Simulation summary

RPBE//rev-vdW-DF2 run on the reaction SiClCH3* → SiCH3* + Cl* on Si-terminated TiSi(210) (axes b < c < a) (remark: the top lies below the separated reactants or products) finished: forward activation barrier from the adsorbed reactant = 0.24 eV
DFT-r2SCAN run on Cu in Fm-3m, in tension along [110], other stresses relaxed finished: d_min(Cu–Cu) at peak stress (neighbor pairs of the unstrained lattice) = 2.5 Å, d_max(Cu–Cu) at peak stress over the neighbour pairs of the undeformed lattice = 2.72 Å